Computed values

monoclinic Al1 As4 In6 P3 in Cm, S substitutional on As (SAs) (site 4 of 4), 1 in 12
functional: HSE06
substitution energy E<sub>sub</sub>: -1.34 eV

tetragonal As1 Te1 U1 in P4/nmm, Bi substitutional on Te (BiTe), 1 in 8
functional: r2SCAN
remark: doubtful: it includes the strain energy of another functional's geometry
substitution energy E<sub>sub</sub>: 1.89 eV

orthorhombic Ca1 Cu1 La1 Se2 Te1 in Cmcm, Mg substitutional on Cu (MgCu), 1 in 6
functional: HSE06
substitution energy E<sub>sub</sub>: 0.06 eV

orthorhombic Cd1 S3 Zn2 in Imm2, Ag substitutional on Cd (AgCd), 1 in 5
functional: r2SCAN
substitution energy E<sub>sub</sub>: 2.20 eV

As3Se2 in R-3m, P substituting for As (3-fold site), 1 in 21
functional: LDA
remark: doubtful: it includes the strain energy of another functional's geometry
substitution energy E<sub>sub</sub>: 0.20 eV

tetragonal Ba1 Ga6 Pd1 in P4/mmm, In substitutional on Pd (InPd), 1 in 4
functional: r²SCAN-L
remark: doubtful: it includes the strain energy of another functional's geometry
substitution energy E<sub>sub</sub>: 1.57 eV

orthorhombic Co2 La5 Te1 in Fmmm, Al substitutional on Co (AlCo), 1 in 8
functional: PBEsol
substitution energy E<sub>sub</sub>: -0.65 eV

In2Si2O7 in Fd-3m, Ge substituting for O (4-fold site), 1 in 28
functional: PBEsol+D3(BJ)
remark: doubtful: it includes the strain energy of another functional's geometry
substitution energy E<sub>sub</sub>: 8.46 eV

tetragonal La1 O1 P1 Ti1 in P4/nmm, Y substitutional on La (YLa), 1 in 8
functional: WC
remark: doubtful: it includes the strain energy of another functional's geometry
substitution energy E<sub>sub</sub>: -0.04 eV

monoclinic Ge1 Si4 Sn1 in Pm, B substitutional on Si (BSi) (site 4 of 8), 1 in 16
functional: LDA
remark: doubtful: it includes the strain energy of another functional's geometry
substitution energy E<sub>sub</sub>: 0.81 eV

hexagonal La<sub>2</sub>O<sub>3</sub>, Cd substitutional on La (CdLa), 1 in 18
functional: PBEsol
substitution energy E<sub>sub</sub>: 7.83 eV

Hf2Cr3Si in P63/mmc, Zr substituting for Hf, 1 in 12
functional: HSE06
remark: doubtful: it includes the strain energy of another functional's geometry
substitution energy E<sub>sub</sub>: 0.09 eV

rhombohedral Be17 Hf2 in R-3m, Ta substitutional on Hf (TaHf), 1 in 4
functional: r2SCAN
substitution energy E<sub>sub</sub>: 0.47 eV

Pt, substitutional Pb (PbPt), 1 in 27
functional: PBEsol
remark: doubtful
substitution energy E<sub>sub</sub>: 0.21 eV

trigonal Au1 Ir1 Rh1 Zn3 Zr3 in P3, Ag substitutional on Ir (AgIr), 1 in 6
functional: PBEsol
substitution energy E<sub>sub</sub>: 1.50 eV

stishovite (SiO<sub>2</sub>), Zn substitutional on Si (ZnSi), 1 in 8
functional: MS-PBEl
remark: doubtful: it includes the strain energy of another functional's geometry
substitution energy E<sub>sub</sub>: 8.02 eV

triclinic Al2 Cd1 S3 Se1 in P1, Cl substitutional on Se (ClSe), 1 in 5
functional: SevenNet-0 (machine-learned potential)
substitution energy E<sub>sub</sub>: -0.64 eV

tetragonal Au9 Pd1 Pt2 in P4/mmm, Zn substitutional on Au (ZnAu) (site 2 of 4), 1 in 18
functional: BEEF-vdW
remark: doubtful: it includes the strain energy of another functional's geometry
substitution energy E<sub>sub</sub>: -1.01 eV

delta-Al3Ni2 in P-3m1, Mo substituting for Ni, 1 in 12
functional: PBEsol
substitution energy E<sub>sub</sub>: 3.06 eV

α-PbO2-type GeO<sub>2</sub>, vanadium substitutional on Ge, 1 in 8
functional: WC
remark: doubtful: it includes the strain energy of another functional's geometry
substitution energy E<sub>sub</sub>: -2.52 eV

triclinic Al1 As2 Ga1 in P1, Ge substitutional on As (GeAs) (site 1 of 6), 1 in 12
functional: LDA
remark: doubtful: it includes the strain energy of another functional's geometry
substitution energy E<sub>sub</sub>: 1.53 eV

monoclinic Cd3 S2 Se4 Zn3 in Cm, Hg substitutional on Zn (HgZn) (site 2 of 3), 1 in 9
functional: SevenNet-0 (machine-learned potential)
substitution energy E<sub>sub</sub>: 1.13 eV

orthorhombic Pb4 S3 Se1 in Pmmm, Cl substitutional on Se (ClSe), 1 in 4
functional: optB88-vdW
remark: doubtful: it includes the strain energy of another functional's geometry
substitution energy E<sub>sub</sub>: -0.51 eV

orthorhombic Sc7 Si2 Te2 in Imm2, Br substitutional on Te (BrTe) (7-fold site), 1 in 6
functional: rev-vdW-DF2
remark: doubtful: it includes the strain energy of another functional's geometry
substitution energy E<sub>sub</sub>: 0.13 eV

tetragonal C1 Hf2 N4 Ti3 in I4mm, O substitutional on N (ON) (site 2 of 4), 1 in 20
functional: HSE06
remark: doubtful: it includes the strain energy of another functional's geometry
substitution energy E<sub>sub</sub>: -1.27 eV

Sc2ZrS3 in P63/mmc, Ti substituting for Zr, 1 in 6
functional: PBEsol
substitution energy E<sub>sub</sub>: 0.71 eV

tetragonal Co5 Pd3 in I4/mmm, Ni substitutional on Co (NiCo) (next to 8 Co and 4 Pd), 1 in 20
functional: LDA
remark: doubtful: it includes the strain energy of another functional's geometry
substitution energy E<sub>sub</sub>: -0.09 eV

PdAu2Cu4Sn5 in P3m1, Mn substituting for Cu (site 1 of 4), 1 in 12
functional: PBEsol
remark: doubtful
substitution energy E<sub>sub</sub>: 0.40 eV

rhombohedral Bi1 Ca2 O6 Sb1 in R3, Sn substitutional on Bi (SnBi), 1 in 4
functional: r²SCAN+rVV10
remark: doubtful: it includes the strain energy of another functional's geometry
substitution energy E<sub>sub</sub>: 0.09 eV

trigonal Ge3 O9 Ti1 Zr2 in P3, B substitutional on Ge (BGe) (site 2 of 3), 1 in 9
functional: r2SCAN
substitution energy E<sub>sub</sub>: 0.56 eV

Nb4O5 in P42/nmc, Mg substituting for Nb, 1 in 16
functional: r2SCAN
substitution energy E<sub>sub</sub>: 0.25 eV

tetragonal C1 La1 Ru2 Zn2 in P4/mmm, N substitutional on C (NC), 1 in 4
functional: SOGGA
remark: doubtful: it includes the strain energy of another functional's geometry
substitution energy E<sub>sub</sub>: -0.78 eV